zinc-blende BN, V_B center, charge -2, spin 1/2, about C3v symmetry, nucleus: B with 4 N at 1.47 to 1.60 Å, 3.06 Å from the atom with the most spin, mean of 6 alike; DFT-HSE06 (remark: in a test radical the isotropic part was over 25% off the all-electron value); boron-11 hyperfine tensor eigenvalue closest to zero -0.76 MHz; intermediate-magnitude principal value of A(¹¹B) -2.59 MHz; boron-11 HFC principal value (largest in magnitude) -3.00 MHz; core-polarization correction to the ¹¹B Fermi-contact hyperfine coupling 0.21 MHz